{"compound": "Hg2Al", "space_group": "P21/m", "method": "DFT (LDA)", "average volume per atom [A^3/atom]": 20.6}
{"compound": "zinc blende SiGe", "system": "+2.25% uniaxial strain along [110]", "method": "MS2", "average volume per atom [A^3/atom]": 21.7}
{"compound": "Sn7C", "space_group": "#25", "system": "+1.5% uniaxial strain along [001]", "method": "DFT (PBEsol)", "average volume per atom [A^3/atom]": 29.2}
{"compound": "Cr5Ti", "space_group": "#12", "method": "hybrid DFT (HSE06)", "average volume per atom [A^3/atom]": 11.8}